When hole carriers in BaO2 (Cmce, orthorhombic) is calculated with HSE06 with spin–orbit coupling (remark: The holes are so heavy that they may hop rather than move in bands, which the calculation assumes), the maximum power factor per unit relaxation time (PF/τ) at 300 K is 6.5 ×10¹⁰ W/(m K² s), the maximum power factor per unit relaxation time (PF/τ) at 600 K is 7.4 ×10¹⁰ W/(m K² s) and the maximum power factor per unit relaxation time (PF/τ) at 900 K is 8.4 ×10¹⁰ W/(m K² s). We ran r²SCAN with spin–orbit coupling on holes in Ba7Bi4O (C2/m) (remark: The undoped crystal's own electrons and holes change the coefficient by 10 μV/K or more up to 10¹⁸ per cm³ at 600 K and up to 10¹⁹ at 900 K, and the second set's often at heavier doping and lower temperature too. Those values, of which some even have their sign reversed, hang on the gap, and on giving electrons and holes the same relaxation time. r2SCAN usually makes a gap too narrow. HSE06 gives these bands a gap of 1.09 eV) and found that its maximum power factor per unit relaxation time (PF/τ) at 300 K is 6.1 ×10¹⁰ W/(m K² s), its maximum power factor per unit relaxation time (PF/τ) at 600 K is 5.8 ×10¹⁰ W/(m K² s) and its maximum power factor per unit relaxation time (PF/τ) at 900 K is 5.5 ×10¹⁰ W/(m K² s).